## Zn3BeS4 [Amm2]
r²SCAN results
V/N: 18.2 Å3/atom